RPBE//r²SCAN+rVV10 run on hydroxylated (101) surface of α-cristobalite SiO2, 4.9 OH nm⁻², all single silanols, reaction O-Hf(NEtMe)3* + HCOOH → O-Hf(NEtMe)2(O2CH)* + HNEtMe (co-reactant's ligand exchange; following O-H* + Hf(NEtMe)4 → O-Hf(NEtMe)3* + HNEtMe; the grafted Hf is bonded to one O and one OH of the surface), lateral cell area of 1.63 nm² (remark: not checked against measurements; other bonds change too) finished: ΔE_rxn from the separated reactants to the separated products = -1.76 eV, E_rxn with the gaseous product still adsorbed, relative to the separated reactants = -0.70 eV
r²SCAN+rVV10 run on a free-standing (001) film of 8 cation layers cut from polar orthorhombic (Pca21) ZrO2, polar axis c, in-plane lattice relaxed, with areas as cut, bare, faces named by its polarization as cut (remark: not checked against measurements; the film left that phase as it relaxed, and what it became depends on the search) finished: ⟨q_Bader⟩ of cations in cation layer 1 (numbered from the surface that P points to) = 2.61 e, ⟨q_Bader⟩ of cations in cation layer 2 (numbered from the surface that P points to) = 2.67 e, ⟨q_Bader⟩ of cations in cation layer 3 (numbered from the surface that P points to) = 2.67 e, ⟨q_Bader⟩ of cations in cation layer 4 (numbered from the surface that P points to) = 2.67 e, ⟨q_Bader⟩ of cations in cation layer 5 (numbered from the surface that P points to) = 2.67 e, ⟨q_Bader⟩ of cations in cation layer 6 (numbered from the surface that P points to) = 2.67 e
r²SCAN run on low-density a-InGaZnO4 (ρ = 5.24 g/cm³), O atom (bonded to 1 In and 2 Zn; to 2 In and 2 Zn without the defect; 2.89 Å from the defect) at interstitial H (charge -1; as a hydroxyl; nearest metals Ga at 2.5 Å, In at 2.6 Å, Zn at 2.8 Å, In at 3.0 Å and In at 3.1 Å) (remark: such values missed their lab check; a learned potential made the glass; metals trap two of the electrons, and in HSE06 such forms are almost never as stable as charge +1; the sign means little, as η is near 1) finished: ¹⁷O quadrupolar coupling constant C_Q = 4.94 MHz, EFG asymmetry parameter η = 0.90
transition-state theory with Eckart tunneling on PW6B95-D3(BJ)//ωB97X-D3(BJ) run on gas-phase ligand exchange Ru(C2H5)Cp(CO)2 + AlCl3 → RuCpCl(CO)2 + Al(C2H5)Cl2 (remark: not checked against measurements) finished: log₁₀ of the rate coefficient in cm³ molecule⁻¹ s⁻¹ at 100 °C in the high-pressure limit = -19.3, log₁₀ of the rate coefficient in cm³ molecule⁻¹ s⁻¹ at 200 °C in the high-pressure limit = -18.5, log₁₀ of the rate coefficient in cm³ molecule⁻¹ s⁻¹ at 300 °C in the high-pressure limit = -17.9, log₁₀ of the rate coefficient in cm³ molecule⁻¹ s⁻¹ at 400 °C in the high-pressure limit = -17.5
optB88-vdW//rev-vdW-DF2 run on cleavage of bromine from surface-bound SiBrCl2, with SiCl2 and Br both staying adsorbed, on TaSi2(10-12) terminated by silicon (remark: the same calculation in rev-vdW-DF2 missed its lab check) finished: Ea from the adsorbed reactant = 0.17 eV
scalar-relativistic ωB97M-V run on pair of neutral F and Cu atoms in vacuum, zero of energy at infinitely separated atoms, lowest electronic state obtained (remark: not checked against measurements) finished: interaction energy ΔE_int at 0.15 Å = 8903.1 eV, interaction energy ΔE_int at 0.2 Å = 5046.3 eV, interaction energy ΔE_int at 0.25 Å = 3159.5 eV, interaction energy ΔE_int at 0.3 Å = 2131.0 eV, interaction energy ΔE_int at 0.35 Å = 1450.8 eV, interaction energy ΔE_int at 0.4 Å = 989.7 eV
LDA on PBEsol geometries run on cubic NiAl intermetallic in Pm-3m, No. 221, random distribution of interstitial carbon, defect-to-lattice-site ratio 2.8:100, DFT site search used to set the initial position (remark: the interstitials may not be on their most stable site; many interstitials left their starting site) finished: density of states at the Fermi level = 0.36 states/(eV atom)
r²SCAN-D4//ωB97X-D3(BJ) run on exchange reaction BCl3(g) + Zn(C2H5)2(g) → BCl2CH2CH3(g) + Zn(C2H5)Cl(g) (remark: not checked against measurements) finished: enthalpy of activation at 298 K (singlet pathway, from separated reactants) = 7.6 kJ mol⁻¹
r²SCAN run on bare W(100), one impact of a neutral 25 eV He atom, incident along the normal, on a line that passes 0.42 Å from W at the top and 1.76 Å from W 1.5 Å below the top, slab at 0 K, at the moment of the greatest force on the projectile (remark: not checked against measurements; one trajectory, not a mean) finished: potential energy relative to the slab at rest and the projectile at infinity = 21.18 eV
binary-encounter-Bethe (BEB) theory on Hartree-Fock orbitals with an ωB97M-V threshold run on gaseous TaCl4(NHtBu), name: (tert-butylamido)tetrachlorotantalum (remark: not checked against measurements; Hartree-Fock's electronic state may differ from DFT's) finished: ionization rate constant Kiz for Maxwellian electrons at Te = 2 eV = 3.7e-16 m³/s, ionization rate constant Kiz for Maxwellian electrons at Te = 3 eV = 3.8e-15 m³/s, ionization rate constant Kiz for Maxwellian electrons at Te = 5 eV = 3e-14 m³/s, ionization rate constant Kiz for Maxwellian electrons at Te = 10 eV = 1.8e-13 m³/s
r²SCAN run on a-InGaZnO (In:Ga:Zn = 1:1:4), Zn atom (bonded to 4 O at 1.86 to 2.08 Å), quenched structure 1, no defects (remark: such values missed their lab check; a learned potential made the glass) finished: ⁶⁷Zn quadrupole coupling C_Q (eQV_zz/h) = -24.7 MHz, EFG asymmetry parameter η = 0.85
harmonic transition-state theory on rev-vdW-DF2 run on the reaction CH3NH* → CH2NH* + H* on Ni-terminated δ-Ni2Si(100) (axes b < a < c) (remark: this method missed its lab check on barriers) finished: log10 of the forward rate coefficient in s⁻¹ at 200 °C = 4.3, log10 of the forward rate coefficient in s⁻¹ at 300 °C = 5.8, log10 of the forward rate coefficient in s⁻¹ at 400 °C = 6.9, log10 of the backward rate constant in site⁻¹ s⁻¹ at 300 °C and unit coverages = 9.4
HSE06 + Boltzmann transport with a constant mean free path run on tetragonal thallium copper sulfide TlCu6S4 in I4/mmm, No. 139, DFT-r2SCAN optimised crystal structure (remark: the same calculation in r2SCAN missed its lab check; so anisotropic that a polycrystal's value can lie far from the mean) finished: ordinary low-field Hall coefficient RH for B ∥ a at 295 K (negative for electrons) = 5.66 ×10⁻¹⁰ m³/C, low-field ordinary Hall coefficient RH at 295 K for B ∥ c = 10.4 ×10⁻¹⁰ m³/C, low-field ordinary Hall constant at 295 K, averaged over field directions (positive if hole-like) = 7.23 ×10⁻¹⁰ m³/C
r²SCAN+rVV10 run on a free-standing (100) film of 6 cation layers cut from rutile (P42/mnm) TiO2, 2×2 cell, with 3 × (O replaced by 2 F) on each face per 54 Å² cell (remark: the same calculation in HSE06 missed its lab check; the k-mesh can miss a band edge) finished: bulk-referenced ionization potential (average of the two surfaces) = 8.46 eV
rev-vdW-DF2 run on (3 OH + H2O)/AlN(0001) with one adsorbate atop every surface Al, band of the rock of OH2 bonded to Al (3 modes per cell), A_cell = 1.0 nm² (remark: the slab has an unscreened polarization field) finished: ω_harm (intensity-weighted mean) = 1128 cm⁻¹
PBE0-D3(BJ)//ωB97X-D3(BJ) run on gas-phase dissociative ionization e⁻ + Ta(NtBu)(NH2)2 → Ta(NtBu)(NH2)⁺ + NH2 + 2 e⁻ (remark: not checked against measurements) finished: Eth (thermochemical, 0 K) = 10.67 eV
ωB97X-D3(BJ) run on gaseous CHF2CHF2⁻, doublet, in loosely held pieces, anion of: 1,1,2,2-tetrafluoroethane (remark: the ion is at best metastable) finished: zero point energy (ZPE) = 1.051 eV, harmonic wavenumber of the lowest-frequency vibration = 41 cm⁻¹, maximum harmonic wavenumber ν̃_max = 3138 cm⁻¹
r²SCAN+rVV10//rev-vdW-DF2 run on reaction MoO(acac)2(OH)* → MoO2(acac)2* + H* on Mo(110), acac: acetylacetonate (remark: this method puts whole depositions too far uphill) finished: ΔrE for separately adsorbed species = -0.09 eV
r²SCAN run on annealed O adlayer on CsCl-type OsAl(110), randomly deposited, areal density 15.7 atoms/nm², average of 2 samples, 102 Å² surface supercell (remark: the bare face reconstructs in this cell) finished: d_Al-O (mean, added atom–substrate bonds) = 1.77 Å, d_Os-O (mean, added atom–substrate bonds) = 2.12 Å
PBEsol run on cubic Cu in Fm-3m, No. 225, kink in the [1-10]-oriented step on the (110) surface, for the copper atom having 6 neighbors in a 3.03 Å radius, on the unreconstructed high-index (15 17 -3) face with one kink every 7.6 Å and 9.5 Å wide terraces finished: atomic shift from the bulk-truncated position perpendicular to the vicinal plane (positive toward the vacuum) = -0.16 Å, mean bond strain with respect to the bulk crystal = -2.9 %, mean energy of the filled d states (EF set to zero) = -2.33 eV
rev-vdW-DF2//r²SCAN+rVV10 run on SiMe3(NMe2) adsorbed on bare GaN(10-10), molecular adsorption, coverage 1.01 nm⁻² (remark: not checked against measurements; at best metastable, as a reacted form is lower in r2SCAN+rVV10) finished: adsorbate binding energy Eb (more negative = stronger binding) = -1.51 eV
PBEsol run on cubic Ir in Fm-3m, No. 225, close-packed step with a triangular microfacet (type B) between (111) terraces, one atomic layer in height, derived from (553) without reconstruction, steps separated by terraces of width 10.2 Å (remark: the same calculation in r2SCAN+rVV10 missed its lab check) finished: ledge formation energy per edge repeat unit = 655 meV, step line energy = 241.5 meV/Å
r²SCAN run on the Σ13 (510)[001] symmetric tilt grain boundary in fluorite CoSi2 (remark: may include another fault beside the boundary; a lower structure may exist; may depend on the cell's size) finished: largest cavity radius, center to nearest nucleus = 2.35 Å
r²SCAN+rVV10//rev-vdW-DF2 run on orthorhombic rhodium silicide RhSi in Pnma, No. 62, (001) surface, outer planes as cut: Si/Si/Rh/Rh at depths of 0.0/0.7/1.7/2.3 Å, axes: 5.6 × 3.1 × 6.4 Å (remark: not checked against measurements) finished: workfunction = 4.83 eV
binary-encounter-Bethe (BEB) theory on Hartree-Fock orbitals with an ωB97M-V threshold run on gaseous MoCl5(NHMe2), name: pentachloro(dimethylamine)molybdenum (remark: not checked against measurements; its ionization threshold is unsure; Hartree-Fock's electronic state may differ from DFT's) finished: total ionisation cross section σ_ion for 70 eV electrons = 26.4 Å², total ionisation cross section σ_ion for 100 eV electrons = 25.7 Å², total ionisation cross section σ_ion for 200 eV electrons = 20.3 Å², total ionisation cross section σ_ion for 500 eV electrons = 11.9 Å², total ionisation cross section σ_ion for 1000 eV electrons = 7.18 Å²
PBEsol run on polar orthorhombic (Pca21) ZrO2 with Ge on 6.25% of the cation sites, (001) film at +2% biaxial strain, one quasi-random Zr30Ge2O64 cell, single domain, axis 1 the long one and 3 along the polarization as counted from fluorite (remark: not checked against measurements) finished: elastic stiffness coefficient c11 (Voigt notation) = 206 GPa, elastic stiffness coefficient c22 (Voigt notation) = 335 GPa, elastic stiffness coefficient c33 (Voigt notation) = 332 GPa, elastic stiffness coefficient c23 (Voigt notation) = 118 GPa, elastic stiffness coefficient c13 (Voigt notation) = 69 GPa, elastic stiffness coefficient c12 (Voigt notation) = 68 GPa
transition-state theory on HSE06-D3(BJ)//r²SCAN+rVV10 run on a-Si3N4 with 4.3 NH2/nm² and 4.3 NH/nm², reaction C4H7O2* + H* → C3H8 + CO2* at a full inhibitor layer of butanoic acid (bound by nPrCOOH + NH2* → C4H7O2* + NH3; 4.3 per nm²), slab cell with a surface area of 1.16 nm² (remark: r2SCAN+rVV10 missed its lab check on layers' densities and losses; its edge-sharing tetrahedra may be unusually reactive; one patch of a glass that a learned potential made; the slab has a lower form) finished: Arrhenius Ea,fwd at 250 °C = 3.65 eV, log10 k_fwd (k_fwd in s⁻¹) at 250 °C = -21.8, log10 of the backward rate constant (s⁻¹) at 250 °C = -21.5
rev-vdW-DF2 run on 5-layer stack of MoS2 in AbA BcB CbC AcA CaC stacking, atomic planes listed from the bottom, A/B/C for anions and a/b/c for cations (remark: not checked against measurements) finished: lattice constant a (taken from the isolated layer and kept fixed) = 3.163 Å, per-interface interlayer cohesive energy = 22.72 meV/Å^2, potential step (top vacuum minus bottom vacuum) = 0.0 mV, P_2D (out of plane, positive upward) = 0.000 pC/m
B2GP-PLYP-D3(BJ)//ωB97X-D3(BJ) run on gaseous SiCl(SH), name: chloro(sulfanyl)silicon (remark: not checked against measurements) finished: VIE = 9.37 eV, adiabatic ionization potential = 8.98 eV, electron affinity (vertical) = 0.60 eV, adiabatic electron affinity Eea = 0.93 eV, vertical electron detachment energy of the anion = 1.48 eV
HSE06 on r²SCAN geometries run on a-InGaZnO (In:Ga:Zn = 5:1:6), In atom (bonded to 4 O and 1 H; to 4 O without the defect; 2.03 Å from the defect) at interstitial H (charge -1; as H on metal; nearest metals Zn at 1.7 Å, In at 2.0 Å, In at 2.6 Å, Zn at 3.0 Å and Ga at 3.1 Å) (remark: such values missed their lab check, which had only other elements; a learned potential made the glass; usually not the lowest form at this charge) finished: C_Q (e²qQ/h) of ¹¹⁵In = -414 MHz
RPBE//rev-vdW-DF2 run on dissociation of adsorbed CC(O)CC(CF3)O into CC(O)CC(CF2)O* and F* on Al-terminated θ-CuAl2(001) (remark: the surface itself rearranges) finished: Ea from the adsorbed reactant = 0.43 eV
r²SCAN-D4//ωB97X-D3(BJ) run on electron-attachment-induced fragmentation of vapor-phase SiCl3(NCO) into SiCl2(NCO)⁻ and neutral Cl (remark: not checked against measurements) finished: Eth (thermochemical, 0 K) = 1.95 eV